{"compound": "RbYSe₄", "space_group": "P4/nbm", "method": "r2SCAN+rVV10", "dE_g/dP [meV/GPa]": -13.0, "calculated band gap volume deformation potential [eV]": 0.50, "calculated V(∂Eg^dir/∂V) [eV]": 0.95, "B [GPa]": 38.7}
{"compound": "LiAgMn2Cl6", "space_group": "R3", "method": "DFT-HSE06", "largest magnitude of the magnetisation integrated over one Mn-centred atomic sphere [μ_B]": 4.49}